Simulation summary

| Formula | Space group | System | Functional | Remark | Result |
|---|---|---|---|---|---|
| Ca2NiPdIn4 | Amm2, No. 38 | - | LDA | - | D(E) averaged from about 0.2 eV below to about 0.2 eV above EF 0.428 states/eV per atom |
| ScGaN2 | P4/nmm, No. 129 | - | PET-OMat-S (machine-learned potential) | - | enthalpy of formation -1.0 eV/atom |
| ZrNbAlC | P-6m2 | - | SevenNet-0 (machine-learned potential) | without LO-TO splitting | highest Γ-point phonon frequency 527 cm-1 |
| ZrCo2P2 | P-3m1 | at 3 GPa | r2SCAN+rVV10 | - | D(E) averaged from about 0.2 eV below to about 0.2 eV above EF 0.794 states/eV per atom |
| MoSe3 | P6322, No. 182 | - | LDA | - | D(E) averaged from about 0.2 eV below to about 0.2 eV above EF 0.751 states/eV per atom |
| Ge2S3Se | Pm | +2% biaxial strain in the (100) plane | LDA | - | mean atomic volume 20 Å³/atom |
| Hg2InAlI4 | P1, No. 1 | under biaxial strain of +2.25% in the (001) plane, other dimensions fixed | TASK | - | theoretical Eg 2.7 eV |
| Zn3HgS3Se | Amm2, No. 38 | - | Stillinger-Weber (force field) | - | mean atomic volume 22 Å³/atom |